Calculated properties

the reaction SiHCl3* → SiHCl2* + Cl* on Si-terminated tetragonal WSi2(112) precovered with 12.9 O per nm², 1.24 nm² cell by RPBE//rev-vdW-DF2 (remark: the surface itself rearranges; may include a further rebuilding of the surface; the barrier may be too low, as DFT didn't follow the whole path) => activation energy of the reverse reaction from the separately adsorbed products 1.75 eV, ETS relative to the gas-phase reactant 1.93 eV
Si₃H₈* → SiH₃SiH₂SiH₂* + H* on the Ni-terminated (100) surface of δ-Ni₂Si (b < a < c setting) with 2.9 PF₃/nm² preadsorbed, A = 1.05 nm² by optB88-vdW//rev-vdW-DF2 (remark: the same calculation in rev-vdW-DF2 missed its lab check on clean surfaces' barriers; the layer rearranges into a higher form than its reference, and a lower one may exist; an adsorbate has partly split) => activation energy of the reverse reaction from the separately adsorbed products 0.22 eV
dissociation of Ru(C₆H₆)(chd)* into Ru(cyclo[CCHCHCHCHCH])(chd)* and H* on Ru(0001) predosed with 1.3 C₆H₆ per nm², 1.59 nm² cell, chd: 1,3-cyclohexadiene by optB88-vdW//rev-vdW-DF2 (remark: the same calculation in rev-vdW-DF2 missed its lab check on clean surfaces' barriers; an adsorbate's ring lies on the surface, and has nearly left its metal; the barrier may be too high, as the path starts above the reactants' lowest state) => activation energy of the reverse reaction from the separately adsorbed products 2.90 eV
dissociation of adsorbed SiH₄ to adsorbed SiH₃ and H on Mo(321) with 1.8 preadsorbed acetylacetonate ligands per nm², 1.67 nm² cell, acac: acetylacetonate by rev-vdW-DF2 (remark: this method missed its lab check on clean surfaces' barriers; the layer has a lower arrangement that the search missed) => activation energy of the reverse reaction from the separately adsorbed products 1.89 eV, ETS relative to the gas-phase reactant -1.64 eV
SiH₃Cl* → SiH₃* + Cl* step on a CoSi(100) slab with Co/Si termination and 3.2 Me-amd per nm² already adsorbed, 1.56 nm² cell, Me-amd: N,N'-dimethylacetamidinate by RPBE//rev-vdW-DF2 (remark: the layer rearranges into a lower form than its reference; the layer has a lower arrangement that the search missed) => activation energy of the reverse reaction from the separately adsorbed products 1.59 eV
the reaction SiH3Cl* → SiH2Cl* + H* on Ru/Si-terminated CsCl-type RuSi(110) precovered with 2.1 tmm per nm², 0.97 nm² cell, tmm: trimethylenemethane by RPBE//rev-vdW-DF2 => activation energy of the reverse reaction from the separately adsorbed products 0.48 eV, ETS relative to the gas-phase reactant -0.51 eV
the reaction SiHCl3* → SiHCl2* + Cl* on Si-terminated Mo3Si(110) precovered with 7.4 Br per nm², 1.35 nm² cell by r2SCAN+rVV10//rev-vdW-DF2 (remark: the same calculation in rev-vdW-DF2 missed its lab check on clean surfaces' barriers; an adsorbed state may be short-lived; the barrier may be too high, as the path starts above the reactants' lowest state; the layer rearranges into a higher form than its reference, and a lower one may exist; a lower path may have been missed) => activation energy of the reverse reaction from the separately adsorbed products 0.65 eV